Compound  Symmetry  Case  Method  Remark  Isotropic ⁷³Ge hyperfine coupling a [MHz]  Axial ⁷³Ge hyperfine coupling b (A∥ = a + 2b) [MHz]
diamond-cubic germanium  Fd-3m  copper on a lattice site, at the measured lattice, charge 0, spin 1/2, about Cs symmetry, nucleus: Ge with 4 Ge at 2.45 to 2.48 Å, 3.95 Å from the atom with the most spin, mean of 2 alike  r²SCAN on HSE06 geometries  probably depends on the cell's size; sensitive to the k-mesh; the isotropic part lacks core polarization  -3.29  -1.06